With DFT-HSE06, we obtain for C on O's site in monoclinic ZrO2 (P21/c) (charge +3, spin 1/2, on the O site with 3 Zr at a mean 2.09 Å, about C1 symmetry, nucleus: Zr with 7 O at 2.09 to 2.23 Å, 2.92 Å from the atom with the most spin) (remark: the isotropic part lacks core polarization) a ⁹¹Zr dipolar hyperfine term T (A∥ = a_iso + 2T) of -1.76 MHz.